Simulation summary

Compound; Space group; Theory; Result
SnCl3Br; Pmn2_1; LDA; reciprocal of the direction-averaged inverse hole effective mass 2.411 m0
CsMg4SbP2; P4/mmm; PBEsol; formation energy from the elements -0.56 eV per atom